Calculated properties

| Compound | System | Method | Remark | Result |
|---|---|---|---|---|
| (101) surface of α-cristobalite SiO₂ with 4.9 Q³ silanols per nm² | reaction O-GaMe2* + iPrOH → O-GaMe(OiPr)* + CH4 (co-reactant's ligand exchange; following O-H* + GaMe3 → O-GaMe2* + CH4; the grafted Ga is bonded to one O and one OH of the surface), in-plane supercell area of 1.63 nm² | r2SCAN+rVV10 | - | length of the new gallium–oxygen bond in the reaction product 1.85 Å; length of the new hydrogen–oxygen bond in the reaction product 0.99 Å |
| Ta(CH₃)₃Cl₂···CH₃C(O)OH reactant complex on the gas-phase protonolysis pathway to Ta(CH₃C(O)O)(CH₃)₂Cl₂ + CH₄ | 2S+1 = 1 | r2SCAN-D4//ωB97X-D3(BJ) | not checked against measurements | H − H(separated reactants) at 298 K -42.0 kJ/mol |
| Rh(chd) adsorbed on Rh(100) | chd: 1,3-cyclohexadiene | r2SCAN+rVV10//rev-vdW-DF2 | the same calculation in rev-vdW-DF2 missed its lab check | E_f [reference phases: Rh(s), CH₄(g), H₂(g)] 5.24 eV |
| amorphous In-Ga-Zn oxide (In:Ga:Zn = 3:1:2) | Ga atom (bonded to 4 O; 3.03 Å from the defect) at an O vacancy holding two H (charge 0; as two H on metals; the missing O was bonded to 4 In; nearest metals In at 2.1 Å, In at 2.2 Å, In at 2.5 Å, In at 2.5 Å and Ga at 3.6 Å) | LAK on r2SCAN geometries | such values missed their lab check; a learned potential made the glass | C_Q (e²qQ/h) of ⁷¹Ga 9.9 MHz |